Calculated properties

VASP (PBEsol with hybrid band edges) predicts that GaAs, doped with 10^17 cm⁻³ Zn, grown at 650 °C with anion share 0.4 and 10^−1 bar of hydrogen, annealed at 550 °C (remark: in holes, at the solubility limit) has a log10 of the doping limit per cm³ of 19.41. r2SCAN+rVV10 gives the Cs2PdI2Cl4(101) surface in #139 a surface energy of 0.23 J/m². DFT (r2SCAN) gives GdP in Fm-3m (remark: the magnetic order is undecided) a largest atomic moment of 7.02 μB, a magnetisation of 0.00 T, a size of the spin polarisation at Fermi level of 0.0 % and a lead of parallel spins over the best other order of -1 meV per magnetic atom. DFT (r2SCAN) predicts that the LaIr2B2C(110) surface in #139 has a surface energy of 1.72 J/m². DFT (PBEsol) predicts that Y8N7 in #225 (compare: mixture) has a volume in PBEsol of 15.37 Å³ per atom and a formation energy in PBEsol of -1.723 eV per atom. the study of adsorption in HSE06 (starting from r2SCAN+rVV10's structures) gives the Cu3Br2Cl(010) surface in #44 an adsorption energy of CO by HSE06 of -0.69 eV. hybrid DFT (HSE06) predicts that TlSeO2F in #11 has a calculated band gap of 3.67 eV. DFT (PBE) gives the AlB2-type YB2(11-20) surface a surface energy of 1.99 J/m².